First-principles data

The reaction Si-O + H2O → Si-OH + H-O of one molecule with one Si-O bond in non-crystalline SiO$_2$ of normal mass density from a bond-switching simulation (attack at the Si of one SiO4 unit, 1.61 Å bond taken as typical, leaving O shared by 2 Si with a bridging angle of 166°) was studied in PBE0-D3(BJ) on r²SCAN+rVV10 geometries (remark: barely checked against measurements; the glass is a bond-switching model; probably about 0.2 eV too low, to judge by coupled cluster on molecules; the highest of 2 saddles; the attacked bond doesn't fully break; a higher saddle may lie on the way), where its E$_{TS}$ (vs. free gas + empty glass) equals 1.63 eV and its activation energy E$_a$ from the lowest-energy pre-reaction state at the bond equals 1.96 eV.

Within r²SCAN+rVV10, the reaction [C6H17N2Si]* + Hf(MeCp)2Me(OMe) → Me* + [C6H17N2Si]Hf(MeCp)2(OMe)* (Hf(MeCp)2Me(OMe) = methoxo(methyl)bis(methylcyclopentadienyl)hafnium) at a full inhibitor layer of bis(dimethylamino)dimethylsilane (bound by SiMe2(NMe2)2 → SiC6H17N2* + ½ H2; 1.9 per nm²) on clean Ru(0001) (slab cell with a surface area of 1.57 nm²) (remark: not checked against measurements; an unconfirmed saddle) is found to have a transition-state energy relative to the separated reactants of 1.16 eV and an energy barrier with respect to the adsorbed state of 1.98 eV.

Within r²SCAN+rVV10, the reaction Hf(OtBu)4 → C16H35HfO4* + H* (by C-H scission; Hf(OtBu)4 = tetrakis(tert-butoxo)hafnium) at a full inhibitor layer of 3-hexyne (bound by hexyne → C6H9* + ½ H2; 3.4 per nm²), less one molecule per cell, on clean W(110) (slab cell with a surface area of 1.48 nm²) (remark: not checked against measurements; an unconfirmed saddle) is found to have a transition-state energy relative to the separated reactants of 0.01 eV, an energy barrier with respect to the adsorbed state of 1.08 eV and a transition-state destabilization by the inhibitor (positive if raised), inhibited minus uninhibited surface at their respective best sites of 2.92 eV.

The reaction [C5H7O2]* + MoO2Cl2 → Cl* + [C5H7O2]MoO2Cl at a full inhibitor layer of acetylacetone (enol) (bound by Hacac + NH2* → C5H7O2* + NH3; 3.4 per nm²) on amorphous Si$_3$N$_4$ with 4.3×10¹⁴ cm⁻² NH$_2$ and 4.3×10¹⁴ cm⁻² NH (slab cell with a surface area of 1.16 nm²) was studied in rev-vdW-DF2//r²SCAN+rVV10 (remark: not checked against measurements; a higher saddle may lie on the way; its edge-sharing tetrahedra may be unusually reactive; one patch of a glass that a learned potential made; the slab has a lower form), where its transition-state energy relative to the separated reactants equals 2.50 eV and its energy barrier with respect to the adsorbed state equals 3.35 eV.